Computed values

Q: What does MS2 give for cubic ZrTl6 intermetallic (#225) (lattice fixed to that of ZrIn6) (remark: doubtful)?
A: The density of states N(E) averaged over approximately EF ± 0.2 eV is 0.442 states/eV per atom.